First-principles data

compacted SiO2 glass, one CH4 molecule, site of lowest insertion energy in one supercell, nearest atom of the unperturbed glass 2.68 Å from its center, tightest contact H–O 2.35 Å, thermal motion neglected | r2SCAN+rVV10 (remark: the glass is a bond-switching model) | 7th highest harmonic normal-mode frequency of the gas species with the glass network fixed: 1350 cm⁻¹ | 8th highest harmonic normal-mode frequency of the gas species with the glass network fixed: 1320 cm⁻¹ | 9th highest harmonic normal-mode frequency of the gas species with the glass network fixed: 1320 cm⁻¹ | 10th highest harmonic normal-mode frequency of the gas species with the glass network fixed: 420 cm⁻¹ | 11th highest harmonic normal-mode frequency of the gas species with the glass network fixed: 340 cm⁻¹ | 12th highest harmonic normal-mode frequency of the gas species with the glass network fixed: 250 cm⁻¹
oxygen vacancy in low-density amorphous InGaZnO4 (5.24 g/cm³) | r2SCAN (remark: a learned potential made the glass; not checked against measurements) | σ(E_m,min) over sites, single vacancy hop, q = +2: 0.30 eV